Computed values

## hcp Mg (space group P63/mmc), dilute As solute
DFT (r2SCAN) results
Mg-site substitutional solution enthalpy of As: -0.38 eV
solution energy of As on the Mg site at saturation: 1.60 eV
volume change per As atom substituting for Mg: -8.8 Å^3